Computed values

LaAlO3 (I4/mcm, #140) by PBEsol+D3 (remark: doubtful: it includes the strain energy of another functional's geometry) -> energy relative to the R-3c structure -0.50 meV/atom
BaPbO2 (R-3m, #166) by r²SCAN+rVV10 -> elastic constant C44 11.45 GPa, Poisson's ratio (Hill average) 0.347, longitudinal speed of sound in a polycrystal 3.130 km/s, transverse speed of sound in a polycrystal 1.513 km/s, elastic Debye temperature 176.4 K
CdCo2O4 (Pmmn) by HSE03 -> theoretical band gap 3.11 eV
W4GaS8 (F-43m, #216), (001) biaxial strain, ε = +1.5% by DFT-PBE -> volume 18.4 Å³/atom
Sc2SeTe2, atomically thin sheet by DFT-PBE -> ionization potential 5.28 eV
LiBiO3 (R-3c, #167) by DFT-PBEsol (remark: without LO-TO splitting) -> highest zone-center phonon 622 cm-1
HfRh3 (Pm-3m, #221), (001) biaxial strain, ε = -2.4% by DFT-PBEsol -> theoretical band gap 0.00 eV [expt.: unstrained HfRh3 (Cu3Au type, Pm-3m): band gap = 0 eV (a metal, no gap)]
Ga2Al3As4Sb (R3m, #160) by PET-OMat-S (machine-learned potential) -> volume 24.9 Å³/atom
GaP (F-43m, #216), cell parameters taken from InP by DFT-PBE -> shear modulus (Hill average) 32.44 GPa, Young's modulus (Hill average) 61.45 GPa, elastic constant C11 58.42 GPa, elastic constant C12 -1.43 GPa, elastic constant C44 34.24 GPa, Poisson's ratio (Hill average) -0.053 [expt.: unstrained GaP (zincblende, F-43m): shear modulus = 58 GPa (isotropic polycrystal average), Young's modulus = 142.9 GPa (isotropic polycrystal average), Poisson's ratio = 0.307]
Co3NiSiPb (P3m1, #156), ε_[0001] = -1%, uniaxial by MACE-MPA-0 (machine-learned potential) -> volume 13.3 Å³/atom
K2HgSiSe4 (I-4, #82) by PET-MAD-S 1.6 (machine-learned potential) -> formation energy -0.91 eV/atom
PbGe2SiO8 (Cmm2, #35) by DFT-PBE -> theoretical band gap 0.81 eV